Ta adatom on fcc Rh(111), one per surface cell, surface area per cell: 100 Å² by r²SCAN -> mean interatomic distance of bonded Rh–Ta pairs linking added atoms and substrate 2.32 Å